PBEsol predicts that HfTiNi4Si4 (Cmmm) has a calculated bandgap energy of 0.00 eV. mTASK predicts that PbAg2GeO4 (I222) (at 16 GPa) has an electron band mass of 0.67 m_e. r2SCAN+D4 predicts that C28H32ZnO9 (C2) (remark: doubtful: it includes the strain energy of another functional's geometry) has a formation energy from the elements of -0.38 eV/atom. r2SCAN0 gives C5H13N3O3 (P-1, #2) (biaxially strained by +2% in the (001) plane) a calculated direct gap Eg,dir of 6.817 eV.